Computed values

rhombohedral ZnIn<sub>2</sub>SnO<sub>6</sub> (space group #146), uniaxial strain ∥ [0001]: +2.4%; LDA (VWN); calculated smallest direct gap: 1.228 eV
orthorhombic ordered Hf<sub>0.5</sub>Zr<sub>0.5</sub>GeO<sub>4</sub> (space group #65); PBEsol; calculated smallest direct gap: 1.467 eV
tetragonal MgAl<sub>2</sub>Se<sub>4</sub> (space group #121); HSE06; calculated smallest direct gap: 3.166 eV
YMg2SbO6 (space group R3), on the lattice of YCd2SbO6; SG4; calculated smallest direct gap: 2.848 eV
monoclinic ordered Ga<sub>0.75</sub>Al<sub>0.25</sub>P<sub>0.25</sub>Sb<sub>0.75</sub> (space group #8), biaxially strained by +2% in the (010) plane; r2SCAN+D4; calculated smallest direct gap: 0.268 eV
half-Heusler YNiBi; PBEsol; calculated smallest direct gap: 0.752 eV
InGa2N3 (space group Imm2), at 5 GPa; HSE06; calculated smallest direct gap: 2.046 eV
triclinic BaBO<sub>3</sub> (space group #1), at 3 gigapascals; GW (G0W0 from HSE06); calculated smallest direct gap: 6.830 eV